Simulation summary

r2SCAN+rVV10 run on r-BS finished: E_above_hull = 0.0 meV/atom, crystal binding energy relative to isolated atoms = 5.18 eV atom⁻¹, D_calc = 2.59 g/cm3
r2SCAN+rVV10 run on HgAs2 (C2/m, #12) finished: mean Bader basin volume V_Bader of Hg = 26.4 Å³, mean Bader basin volume V_Bader of As = 22.9 Å³
DFT (r2SCAN) run on MnNi6Al5 (Cmmm, #65) finished: N_3d(EF) of Mn in states/(eV·Mn atom) = 0.29, N_3d(EF) of Ni in states/(eV·Ni atom) = 0.50, N_3p(EF) of Al in states/(eV·Al atom) = 0.24
DFT (r2SCAN) run on SrNi2Al3 (Cmcm, #63) finished: unscreened plasma frequency = 3.37 eV, √⟨v_F²⟩ = 4.19 ×10⁵ m/s, figure of merit ρ0λ = 20.0 ×10⁻¹⁶ Ω m², ħω_p,min = 3.27 eV, max. plasma freq. = 3.52 eV, ρλ product along the best axis = 15.5 ×10⁻¹⁶ Ω m²
r2SCAN+rVV10 run on RbMnSb (P4/nmm, #129) finished: net magnetization = 0.0 μB/atom
r2SCAN+rVV10 run on C12H6MnN2O4 (C2/c, #15) finished: mean Bader basin volume V_Bader of Mn = 10.4 Å³, mean Bader basin volume V_Bader of C = 9.2 Å³, mean Bader basin volume V_Bader of O = 16.2 Å³, mean Bader basin volume V_Bader of N = 13.2 Å³, mean Bader basin volume V_Bader of H = 6.1 Å³
DFT (r2SCAN) run on Zr3Pd2In (P4/mmm) finished: interband part of Im ε(ω) at a photon energy of 3 eV = 11, interband part of Im ε(ω) at a photon energy of 5 eV = 11
DFT (r2SCAN) run on Mg3Pd4Al2 (P-3m1) finished: mean Bader basin volume V_Bader of Mg = 5.6 Å³, mean Bader basin volume V_Bader of Pd = 25.4 Å³, mean Bader basin volume V_Bader of Al = 10.1 Å³
r2SCAN+U+rVV10 run on MoOF2 (Immm) finished: N_4d(EF) of Mo in states/(eV·Mo atom) = 0.21, N_2p(EF) of O in states/(eV·O atom) = 0.17, N_2p(EF) of F in states/(eV·F atom) = 0.008
DFT (r2SCAN) run on Nb4SiC2 (Cmcm, #63) finished: EFG Vzz (Si) = 1.30 ×10²¹ V/m², EFG asymmetry parameter η at the Si site = 0.61, EFG Vzz (C) = -0.83 ×10²¹ V/m², EFG asymmetry parameter η at the C site = 0.09
r2SCAN+rVV10 run on C5H6AgN3O2 (Fdd2, #43) finished: Pugh's ratio B/G = 1.92, longitudinal speed of sound = 4.19 km s⁻¹, shear sound velocity = 2.32 km s⁻¹, mean sound speed = 2.59 km s⁻¹, θD = 348 K, minimal lattice thermal conductivity (k_min) = 1.0 W/m-K
DFT (r2SCAN) run on Ca2Mg2Cu3 (C2/m) finished: ΔEf = -0.1 eV atom⁻¹